DFT results

According to r²SCAN+D3(BJ), Sn3NbSe8 (space group P2/m, No. 10) has a mean distance from the Nb site to its 6 nearest neighbours of 2.616 Å.